DFT results

rutile-type ZrO2; PBEsol; lowest optical phonon at the zone centre (negative if imaginary) 112.2 cm⁻¹
monoclinic ordered In0.4Al0.6As in C2; SevenNet-l3i5+D3(BJ) (machine-learned potential); lowest optical phonon at the zone centre (negative if imaginary) 66.38 cm⁻¹
1T-PtSe2 in P-3m1, -1% uniaxial strain along [1-100]; optB88-vdW (remark: doubtful: it relaxed to a cell whose proportions differ from the given one's by over 8%); lowest optical phonon at the zone centre (negative if imaginary) 160.4 cm⁻¹
monoclinic WAl3N4 in P2/m; PET-OMat-S (machine-learned potential); lowest optical phonon at the zone centre (negative if imaginary) 99.17 cm⁻¹
trigonal Ag3Bi2AsS6 in P-3m1; PET-OMat-S (machine-learned potential); lowest optical phonon at the zone centre (negative if imaginary) -159.2 cm⁻¹
HgZn7S6Se2 in Cm; Stillinger-Weber (force field); lowest optical phonon at the zone centre (negative if imaginary) 53.59 cm⁻¹
calcite CaCO3; MACE-MPA-0 (machine-learned potential); lowest optical phonon at the zone centre (negative if imaginary) 109.9 cm⁻¹
trigonal ordered GaTe0.25Se0.5S0.25 in P3m1; PET-MAD-S 1.6+D3(BJ) (machine-learned potential); lowest optical phonon at the zone centre (negative if imaginary) 19.86 cm⁻¹
rhombohedral CdMnO2 in R3m; MACE-MPA-0 (machine-learned potential) (remark: not the ground state); lowest optical phonon at the zone centre (negative if imaginary) 66.01 cm⁻¹
orthorhombic MgZn2Te3 in Imm2, biaxially strained by +3% in the (001) plane, cell otherwise fixed; PBEsol; lowest optical phonon at the zone centre (negative if imaginary) 54.47 cm⁻¹
GaAl3As4 in Amm2, +1.5% uniaxial strain along [100]; r²SCAN+D3(BJ)-ATM; lowest optical phonon at the zone centre (negative if imaginary) 70.16 cm⁻¹; mean electronic relative permittivity 8.964; long-wavelength refractive index (mean over directions) 2.994; vs lab value: Al0.75Ga0.25As (alloy, F-43m): refractive index = 3.08 (film, at 1310 nm, m-line grating coupling)
cubic Al4PN3 in P-43m; PBEsol; lowest optical phonon at the zone centre (negative if imaginary) 236.5 cm⁻¹
ferroelectric LiNbO3 in R3c; SevenNet-0+D3(BJ) (machine-learned potential); lowest optical phonon at the zone centre (negative if imaginary) 135.4 cm⁻¹
antifluorite Li2Te in Fm-3m, +1.5% uniaxial deformation along [001]; PET-MAD-S 1.6 (machine-learned potential); lowest optical phonon at the zone centre (negative if imaginary) 243.5 cm⁻¹
orthorhombic FePtPdNi in Pmm2; EAM (force field); lowest optical phonon at the zone centre (negative if imaginary) 67.84 cm⁻¹
AgAl in P-6m2, +2.4% biaxial strain in the (0001) plane; EAM (force field) (remark: doubtful: it relaxed to a cell whose proportions differ from the given one's by over 8%); lowest optical phonon at the zone centre (negative if imaginary) 76.14 cm⁻¹
Ga7AlN2As6 in R3; GFN1-xTB (tight binding); lowest optical phonon at the zone centre (negative if imaginary) 62.02 cm⁻¹
rhombohedral MgPbSSe in R3m; LDA; lowest optical phonon at the zone centre (negative if imaginary) 81.19 cm⁻¹
KAgSiF6 in F-43m; PET-MAD-S 1.6 (machine-learned potential); lowest optical phonon at the zone centre (negative if imaginary) -50.84 cm⁻¹
GaTe, isolated sheet, biaxial strain ε_∥ = +1.5%; PBEsol; lowest optical phonon at the zone centre (negative if imaginary) 40.19 cm⁻¹
monoclinic WTi3Si2Ta2 in Pm; MACE-MPA-0 (machine-learned potential); lowest optical phonon at the zone centre (negative if imaginary) 56.61 cm⁻¹
tetragonal ordered CdS0.5Se0.5 in P-4m2, at the lattice parameters of Hg2SSe; revPBE; lowest optical phonon at the zone centre (negative if imaginary) 51.84 cm⁻¹
cubic Rb2ZrCl6 in Fm-3m, at the lattice parameters of Cs2ZrCl6; PBE; lowest optical phonon at the zone centre (negative if imaginary) -32.60 cm⁻¹; mean electronic relative permittivity 2.599; long-wavelength refractive index (mean over directions) 1.612; birefringence (extraordinary less ordinary index) 0.000
trigonal ordered Mg0.5Cd0.5Se0.75Te0.25 in P3m1; SevenNet-0+D3(BJ) (machine-learned potential); lowest optical phonon at the zone centre (negative if imaginary) 26.11 cm⁻¹